When a single Se atom adsorbed on a suspended 2H-WS2 monolayer is calculated with r2SCAN+rVV10 (remark: such values missed their lab check), the acceptor ionization energy (0/−) is 2.37 eV, the (0/−) acceptor level below the conduction band is -0.40 eV and the CTL (0/-1) w.r.t. vacuum is -3.58 eV. When freestanding 1T-PtS2 monolayer with one Ti adatom is calculated with r2SCAN+rVV10 with spin–orbit coupling (remark: the same atoms are lower as another defect; one charge is never the lowest in HSE06 (negative U); such values missed their lab check), the (+/0) donor level above the valence band is 0.17 eV, the donor ionization energy (+/0) is 1.85 eV and the CTL (+1/0) w.r.t. vacuum is -6.43 eV. When an arsenic substitutional on gallium in zinc-blende GaP (F-43m) is calculated with G0W0 from r2SCAN + r2SCAN relaxation energies (remark: not converged with the cell's size; not checked against measurements), the (2+/+) double donor level above the valence band is 0.74 eV, the (+/0) donor level above the valence band is 1.19 eV and the acceptor ionization energy (0/−) is 2.28 eV. When interstitial Al in wurtzite InN (P63mc) is calculated with r2SCAN with HSE06 band edges + a hydrogenic model with r2SCAN's band mass (remark: an unsure finite-size correction; a lower state may be missing; this method missed its lab check), the (3+/2+) triple donor level above the valence band is 0.63 eV, the (3+/2+) triple donor level below the conduction band is 0.05 eV, the (2+/+) double donor level above the valence band is 0.66 eV, the (2+/+) double donor level below the conduction band is 0.02 eV, the (+/0) donor level above the valence band is 0.67 eV and the donor ionization energy (+/0) is 0.01 eV. When an extra Zn atom in amorphous AlN (mean over cells' lowest sites) is calculated with HSE06 on r2SCAN geometries (remark: not checked against measurements; a learned potential made the glass), the (2+/0) transition level above the valence band is 1.94 eV. We ran r2SCAN+rVV10 on chromium atom replacing molybdenum next to a missing sulfur atom in a free-standing 2H-MoS2 monolayer (remark: such values missed their lab check) and found that its (+/0) donor level above the valence band is -0.07 eV, its donor ionization energy (+/0) is 1.83 eV, its CTL (+1/0) w.r.t. vacuum is -6.23 eV, its acceptor ionization energy (0/−) is 1.05 eV, its (0/−) acceptor level below the conduction band is 0.72 eV and its CTL (0/-1) w.r.t. vacuum is -5.11 eV. We ran HSE on Ti on Ge's site in cristobalite-like GeSe2 (I-42d) (remark: less sure for a partly filled d or f shell; a charge may not be stable; the host's gap may be too narrow; this method missed its lab check) and found that its (−/2−) double acceptor level above the valence band is 2.19 eV and its (−/2−) double acceptor level below the conduction band is 0.28 eV. When a beryllium substitutional on carbon in 4H-SiC (P6_3mc) (quasi-cubic C site, spin moment 0 μB in charge state +4 and 1 μB in charge state +3) is calculated with HISS (remark: it has rearranged away from the named sites; an unsure charge correction; this method missed its lab check), the (4+/3+) transition level above the valence band is 1.07 eV and the (4+/3+) transition level below the conduction band is 2.61 eV. When an adatom of S on free-standing monolayer SnS (puckered) is calculated with r2SCAN+rVV10 with spin–orbit coupling (remark: an unsure charge correction; such values missed their lab check), the (2+/0) transition level above the valence band is -0.19 eV, the (2+/0) transition level below the conduction band is 1.97 eV and the CTL (+2/0) w.r.t. vacuum is -5.15 eV. We ran dielectric-dependent range-separated hybrid r2SCAN on a single Si atom adsorbed on a suspended 2H-MoSe2 monolayer (remark: the same atoms are lower as another defect; such values missed their lab check) and found that its (+/0) donor level above the valence band is 1.12 eV, its donor ionization energy (+/0) is 1.32 eV and its CTL (+1/0) w.r.t. vacuum is -4.87 eV. We ran G0W0 from r2SCAN + r2SCAN relaxation energies on a carbon substitutional on dysprosium in dysprosium oxide Dy2O3 (Ia-3) (substitutional on Wyckoff letter d (multiplicity 24), surrounded by 6 oxygen atoms averaging 2.28 Å away) (remark: a charge may not be stable; the host's gap may be too narrow; a doubtful quasiparticle; not converged with the cell's size; not checked against measurements; 4f levels left out) and found that its (−/2−) double acceptor level above the valence band is 5.52 eV. We ran G0W0 from r2SCAN + r2SCAN relaxation energies on interstitial nickel in monoclinic HfO2 (remark: a lower state may be missing; less sure for a partly filled d or f shell; the host's gap may be too narrow; not converged with the cell's size; not checked against measurements) and found that its (3+/2+) triple donor level above the valence band is 0.57 eV, its (2+/+) double donor level above the valence band is 2.82 eV and its (+/0) donor level above the valence band is 4.24 eV. When a scandium substitutional on indium in cubic In2O3 (ground-state configuration in each charge state) is calculated with HSE (remark: not checked against measurements), the (+/0) donor level above the valence band is 0.16 eV, the pressure coefficient of the energy separation from the VBM up to the (+1/0) level is -13 meV/GPa and the pressure coefficient of the depth of the (+1/0) charge transition level below the conduction band edge is 51 meV/GPa. When a tantalum substitutional on aluminum in alpha-AlF3 is calculated with HSE (remark: spin-orbit coupling matters here, and is left out; less sure for a partly filled d or f shell; the host's gap may be too narrow), the (−/2−) double acceptor level above the valence band is 10.08 eV and the (−/2−) double acceptor level below the conduction band is 0.46 eV. We ran HSE on interstitial copper in B20 RuSi (remark: an unsure finite-size correction; a lower state may be missing; spin-orbit coupling matters here, and is left out; less sure for a partly filled d or f shell; this method missed its lab check) and found that its (+/0) donor level above the valence band is 0.45 eV and its donor ionization energy (+/0) is 0.30 eV. When B on Be's site in wurtzite BeO (P63mc) (in its lowest form at each charge) is calculated with r²SCAN (remark: not checked against measurements), the (+/−) transition level above the valence band is 6.62 eV, the pressure coefficient of the energy separation from the VBM up to the (+1/-1) level is 24 meV/GPa and the pressure coefficient of the depth of the (+1/-1) charge transition level below the conduction band edge is 25 meV/GPa. When Te_Se defect in a free-standing InSe monolayer is calculated with HSE (remark: the defect holds the carrier little better than the perfect sheet does; such values missed their lab check), the (+/0) donor level above the valence band is -0.24 eV, the donor ionization energy (+/0) is 2.51 eV and the CTL (+1/0) w.r.t. vacuum is -6.68 eV. We ran HSE on Al on Ta's site in ferroelectric LiTaO3 (R3c) (remark: the host's gap is unsure) and found that its (4+/3+) transition level above the valence band is 0.39 eV and its (4+/3+) transition level below the conduction band is 5.09 eV. We ran HSEsol on a zinc–oxygen divacancy in B4 ZnO (ground-state configuration in each charge state) (remark: one charge would lose its carrier to a band; not checked against measurements) and found that its (2+/+) double donor level above the valence band is -0.05 eV, its pressure coefficient of the energy separation from the VBM up to the (+2/+1) level is -24 meV/GPa and its pressure coefficient of the depth of the (+2/+1) charge transition level below the conduction band edge is 39 meV/GPa. We ran DD-RSH-CAM on a substitutional palladium atom in Ge-I (remark: an unsure finite-size correction; spin-orbit coupling matters here, and is left out; less sure for a partly filled d or f shell; this method missed its lab check) and found that its acceptor ionization energy (0/−) is 0.46 eV and its (0/−) acceptor level below the conduction band is 0.26 eV. When interstitial O in amorphous In-Ga-Zn oxide (In:Ga:Zn = 4:1:1) (at a site where it rests at charge 0 as a peroxide ion, with O bonded to In at 2.16 Å, In at 2.18 Å, and O bonded to Zn at 2.07 Å, In at 2.32 Å, In at 2.40 Å) is calculated with HSE (remark: a learned potential made the glass; not checked against measurements, and a related check on crystals missed; one site in one model), the (0/2−) transition level above the valence band is 1.45 eV. When interstitial molybdenum in alpha-Al2O3 (ground-state configuration in each charge state) is calculated with HSE (remark: not checked against measurements), the (2+/+) double donor level above the valence band is 5.08 eV, the pressure coefficient of the energy separation from the VBM up to the (+2/+1) level is -9 meV/GPa and the pressure coefficient of the depth of the (+2/+1) charge transition level below the conduction band edge is 60 meV/GPa. When a vanadium substitutional on tantalum in B-Ta2O5 (C2/c) is calculated with HSE (remark: less sure for a partly filled d or f shell; the host's gap is unsure; this method missed its lab check), the acceptor ionization energy (0/−) is 2.32 eV, the (0/−) acceptor level below the conduction band is 2.44 eV, the (−/2−) double acceptor level above the valence band is 3.27 eV and the (−/2−) double acceptor level below the conduction band is 1.49 eV. We ran r2SCAN+rVV10 on a vacancy of Se in free-standing monolayer MoSSe (Janus 2H) (remark: the carrier is lower when delocalised; such values missed their lab check) and found that its (+/0) donor level above the valence band is -0.42 eV, its donor ionization energy (+/0) is 2.09 eV and its CTL (+1/0) w.r.t. vacuum is -6.30 eV.